DFT results

Task: estimate the r2SCAN on HSE06 geometries result for Sn substituting for Zr in baddeleyite (zirconium dioxide) (charge -1, spin 1/2, about C1 symmetry, nucleus: O with 3 Zr at 2.11 to 2.23 Å and 1 Sn at 2.37 Å, 2.37 Å from the atom with the most spin) (remark: this charge is never the stable one; in a test radical the isotropic part was over 25% off the all-electron value).
Answer: isotropic ¹⁷O hyperfine coupling a -52.4 MHz and axial ¹⁷O hyperfine coupling b (A∥ = a + 2b) -4.67 MHz

Q: What does PBEsol on HSE06 geometries give for Rh substituting for Al in corundum (aluminum oxide) (charge -1, spin 1/2, about C1 symmetry, nucleus: O with 3 Al at 1.81 to 1.94 Å and 1 Rh at 2.03 Å, 2.03 Å from the atom with the most spin, mean of 2 alike)?
A: The isotropic ¹⁷O hyperfine coupling a is -10.1 MHz, the axial ¹⁷O hyperfine coupling b (A∥ = a + 2b) is -2.41 MHz, the quadrupole coupling eQVzz/h of ¹⁷O is 2.73 MHz and the net spin on the atom (in its Voronoi cell) is 0.011 electrons.

Q: What does HSE06 give for a complex of W substituting for Hf and C substituting for O in ordered Hf0.5Zr0.5O2 [Pc] (polar orthorhombic phase, Hf and Zr in alternate (001) planes, charge -1, spin 1/2, on the O site with 1 Hf and 2 Zr at a mean 2.11 Å, about C1 symmetry, nucleus: O with 1 Hf at 2.04 Å, 1 W at 2.09 Å and 1 Zr at 2.11 Å, 2.09 Å from the atom with the most spin)?
A: The isotropic ¹⁷O hyperfine coupling a is -1.40 MHz, the axial ¹⁷O hyperfine coupling b (A∥ = a + 2b) is -5.23 MHz, the quadrupole coupling eQVzz/h of ¹⁷O is -2.40 MHz, the field-gradient asymmetry η is 0.84, the net spin on the atom (in its Voronoi cell) is 0.051 electrons and the net p spin on the atom (in its PAW sphere) is 0.016 electrons.

Q: What does HSE06 give for a complex of an O monovacancy and Lu substituting for Hf in baddeleyite-type hafnia (charge 0, spin 1/2, on the O site with 3 Hf at a mean 2.08 Å, about C1 symmetry, nucleus: O with 2 Hf at 2.02 to 2.04 Å and 1 Lu at 2.21 Å, 3.67 Å from the atom with the most spin)?
A: The isotropic ¹⁷O hyperfine coupling a is -8.41 MHz, the axial ¹⁷O hyperfine coupling b (A∥ = a + 2b) is -2.14 MHz, the quadrupole coupling eQVzz/h of ¹⁷O is 1.19 MHz, the field-gradient asymmetry η is 0.42, the net spin on the atom (in its Voronoi cell) is 0.031 electrons and the net s spin on the atom (in its PAW sphere) is 0.001 electrons.

Q: What does DD-PBE0 on HSE06 geometries give for a complex of In substituting for Sn and F substituting for O in rutile stannic oxide (charge +1, spin 1/2, about Cs symmetry, nucleus: O with 2 Sn at 2.17 to 2.18 Å and 1 In at 2.29 Å, with the most spin)?
A: The isotropic ¹⁷O hyperfine coupling a is -51.8 MHz, the axial ¹⁷O hyperfine coupling b (A∥ = a + 2b) is -131 MHz, the quadrupole coupling eQVzz/h of ¹⁷O is -13.5 MHz and the net spin on the atom (in its Voronoi cell) is 0.898 electrons.

Q: What does r2SCAN on HSE06 geometries give for a complex of Si substituting for Ga and Fe substituting for Ga in monoclinic gallium(III) oxide (charge +1, spin 5/2, on the Ga site with 4 O at a mean 1.84 Å and the Ga site with 6 O at a mean 2.00 Å, about Cs symmetry, nucleus: O with 2 Ga at 1.84 Å and 1 Fe at 1.96 Å, 1.96 Å from the atom with the most spin) (remark: in a test radical the isotropic part was over 25% off the all-electron value)?
A: The isotropic ¹⁷O hyperfine coupling a is -18.7 MHz and the axial ¹⁷O hyperfine coupling b (A∥ = a + 2b) is -1.91 MHz.

Q: What does HSE06 give for Cu substituting for La in hexagonal lanthana (charge -1, spin 1/2, about Cs symmetry, nucleus: O with 1 Cu at 1.93 Å and 3 La at 2.37 to 2.49 Å, 1.93 Å from the atom with the most spin, mean of 2 alike)?
A: The isotropic ¹⁷O hyperfine coupling a is -31.7 MHz, the axial ¹⁷O hyperfine coupling b (A∥ = a + 2b) is -11.6 MHz, the quadrupole coupling eQVzz/h of ¹⁷O is -3.19 MHz, the field-gradient asymmetry η is 0.39, the net spin on the atom (in its Voronoi cell) is 0.065 electrons and the net s spin on the atom (in its PAW sphere) is 0.004 electrons.

Q: What does PBEsol on HSE06 geometries give for Mn on Hf's site in HfSiO4 [I41/amd] (charge 0, spin 3/2, about C2v symmetry, nucleus: O with 1 Si at 1.60 Å and 1 Hf at 2.00 Å, 2.81 Å from the atom with the most spin, mean of 2 alike)?
A: The isotropic ¹⁷O hyperfine coupling a is -1.59 MHz, the axial ¹⁷O hyperfine coupling b (A∥ = a + 2b) is -1.53 MHz, the quadrupole coupling eQVzz/h of ¹⁷O is -3.12 MHz and the net spin on the atom (in its Voronoi cell) is 0.022 electrons.